First-principles data

K3Sm(BO3)2 [Pnma] by r²SCAN shifted to the HSE06 gap => long-wavelength index of refraction 1.64, high-frequency dielectric constant 2.69, real refractive index (589 nm) 1.66, birefringence in the long-wavelength limit 0.023, Δn at 589 nm 0.023, Abbe coefficient 56
ThP2N4 [C2] by r²SCAN shifted to the HSE06 gap => long-wavelength index of refraction 2.45, high-frequency dielectric constant 6.03, real refractive index (589 nm) 2.55, birefringence in the long-wavelength limit 0.126, Δn at 589 nm 0.161, Abbe coefficient 19
RbTl2Br3 [Immm] by r²SCAN+rVV10 shifted to the HSE06 gap => long-wavelength index of refraction 1.99, high-frequency dielectric constant 3.95, real refractive index (589 nm) 2.07, birefringence in the long-wavelength limit 0.027, Δn at 589 nm 0.040, Abbe coefficient 16
CuIn2F8 [C2/m] by r²SCAN shifted to the HSE06 gap => long-wavelength index of refraction 1.50, high-frequency dielectric constant 2.24, real refractive index (589 nm) 1.51, birefringence in the long-wavelength limit 0.029, Δn at 589 nm 0.030, Abbe coefficient 76
ordered Rb0.25K0.5Na0.25I [P2/m] by r²SCAN shifted to the HSE06 gap + SOC => long-wavelength index of refraction 1.74, high-frequency dielectric constant 3.04, real refractive index (589 nm) 1.79, birefringence in the long-wavelength limit 0.002, Δn at 589 nm 0.002, Abbe coefficient 25
Tl4Tb3TmS8 [R-3m] by r²SCAN+rVV10 shifted to the HSE06 gap => long-wavelength index of refraction 2.59, high-frequency dielectric constant 6.69, real refractive index (589 nm) 2.76, birefringence in the long-wavelength limit 0.077, Δn at 589 nm 0.096, direct-transition absorption onset at α = 1 × 10⁴ cm⁻¹ 3.23 eV
KAgScCl6 [C2] by r²SCAN+rVV10 shifted to the HSE06 gap => long-wavelength index of refraction 1.89, high-frequency dielectric constant 3.57, real refractive index (589 nm) 1.99, birefringence in the long-wavelength limit 0.276, Δn at 589 nm 0.630, direct-transition absorption onset at α = 1 × 10⁴ cm⁻¹ 1.69 eV
K3PdRh3O8 [R-3m] by r²SCAN shifted to the HSE06 gap => long-wavelength index of refraction 2.46, high-frequency dielectric constant 6.04, real refractive index (589 nm) 3.08, birefringence in the long-wavelength limit 0.567, Δn at 589 nm 1.211, direct-transition absorption onset at α = 1 × 10⁴ cm⁻¹ 2.03 eV
aragonite CaCO3 [Pnma] by r²SCAN shifted to the HSE06 gap => long-wavelength index of refraction 1.67, high-frequency dielectric constant 2.77, real refractive index (589 nm) 1.68, birefringence in the long-wavelength limit 0.175, Δn at 589 nm 0.183, Abbe coefficient 67 [experimental value: refractive index = 1.63 (aragonite, at 589 nm, average over directions), size of the birefringence = 0.155 (aragonite, at 589 nm, gamma minus alpha); CaCO3 (calcite, R-3c): electronic permittivity = 2.182 (along c, extrapolated from visible refractive index, refractive index dispersion)]
tondiite (Cu3Mg(OH)6Cl2) by r²SCAN shifted to the HSE06 gap => long-wavelength index of refraction 1.77, high-frequency dielectric constant 3.13, real refractive index (589 nm) 1.81, birefringence in the long-wavelength limit 0.095, Δn at 589 nm 0.118, Abbe coefficient 26
BeAl2S4 [I-42m] by r²SCAN shifted to the HSE06 gap => long-wavelength index of refraction 2.17, high-frequency dielectric constant 4.73, real refractive index (589 nm) 2.24, birefringence in the long-wavelength limit 0.020, Δn at 589 nm 0.023, Abbe coefficient 27
K2Be5As4 [Cmcm] by r²SCAN shifted to the HSE06 gap => long-wavelength index of refraction 2.92, high-frequency dielectric constant 8.54, real refractive index (589 nm) 3.21, birefringence in the long-wavelength limit 0.104, Δn at 589 nm 0.142, direct-transition absorption onset at α = 1 × 10⁴ cm⁻¹ 2.87 eV